Simulation summary

## Rh₂Ge₃(112̄3) (R3̄c)
r²SCAN results
E_vac − EF: 4.52 eV

## HfCoGe(210) (Pnma)
r²SCAN results
E_vac − EF: 4.36 eV

## ScRh₂Si₂(105) (I4/mmm)
r²SCAN results
E_vac − EF: 4.19 eV

## Sr3CrN3 (P63/m), (10-10) surface, no spin
r²SCAN results
E_vac − EF: 2.61 eV

## Hf₄GaN₂(130) (Cmcm)
r²SCAN results
E_vac − EF: 3.75 eV

## Fe8Co2Cu (C2/m), (50-1) surface
r²SCAN results
E_vac − EF: 3.92 eV

## Ti₃SbN(110) (Pm3̄m)
r²SCAN results
E_vac − EF: 3.16 eV

## TaCo₂B₂(201̄) (C2/m)
r²SCAN results
E_vac − EF: 4.41 eV